DFT results

| formula | symmetry | theory | remark | energy of mixing ΔE_mix (reference states: GaAlBi2 and GaAlSb2, both in space group I-42d) [meV atom⁻¹] |
|---|---|---|---|---|
| GaAlBiSb | Cc | HSE06 hybrid DFT | doubtful: it includes the strain energy of another functional's geometry | 5.212 |